First-principles data

At the r2SCAN+SOC level, AuSn4 (C2/c) shows an average DOS within approximately ±0.4 eV of the Fermi level of 0.378 states/eV per atom.

At the PBEsol level, FeKLaO6Ta (P4mm) (remark: not the ground state) shows an average DOS within approximately ±0.4 eV of the Fermi level of 0.303 states/eV per atom, a DOS spin polarization near EF of -46.42 % and a maximum local spin moment of 2.651 Bohr magnetons.

According to r2SCAN, a neutral vacant Sb site (Va_Sb) (4-fold site) in AgLaSb2 (P4/nmm) (cell size N_atoms = 32) (remark: doubtful) has an average DOS within approximately ±0.4 eV of the Fermi level of 0.208 states/eV per atom.

According to PBEsol, Ni substituting for Fe (4-fold site) in Fe2Co3Ag3 (P4mm) (25% Ni) has an average DOS within approximately ±0.4 eV of the Fermi level of 0.862 states/eV per atom, a DOS spin polarization near EF of -60.45 %, a M_tot per cell of 18.51 Bohr magnetons and a maximum local spin moment of 2.867 Bohr magnetons.